compound	system	theory	remark	result
β-Si3N4(0001) with 6.0 NH2 and 6.0 NH per nm²	etch step (*N)SiF3 + HCl(g) + H2O(g) → *NH + H2O(g) + SiClF3(g) (HCl breaking the last Si-N back bond, with H2O as the proton's relay; once the site has reacted with 2 HF; the site also has a dative bond), 1.50 nm² cell	r2SCAN+rVV10	other bonds change too; the reference surface relaxed to a lower form	new N–H bond length in the product 1.01 Å
BCl<sub>2</sub> on the (321) surface of molybdenum precovered with 23.4 boron atoms per nm²	simulation cell of 1.11 nm² in the surface plane	rev-vdW-DF2	the layer has a lower arrangement that the search missed	total net Bader charge summed over the adsorbate atoms -0.23 e; change in work function due to adsorption 0.24 eV; largest harmonic frequency of the adsorbed species 861 cm-1
CH<sub>2</sub>CNHCH<sub>2</sub>_ads on rhodium (111)	-	rev-vdW-DF2	-	nearest-neighbour C_ads–Rh_surf distance 1.99 Å; nearest-neighbour N_ads–Rh_surf distance 2.15 Å; longest C-H bond length in the adsorbate 1.10 Å; C–C bond length in the adsorbate 1.43 Å; longest C-N bond length in the adsorbate 1.47 Å; intramolecular N–H bond length of the adsorbed species 1.03 Å
GaN (wurtzite), Li content 2.08% and Hf content 4.17% of cation sites	cell and ions relaxed to zero stress, single Ga<sub>45</sub>Hf<sub>2</sub>LiN<sub>48</sub> SQS cell	GGA-PBEsol	not checked against measurements	a-axis lattice constant 3.200 Å; c 5.193 Å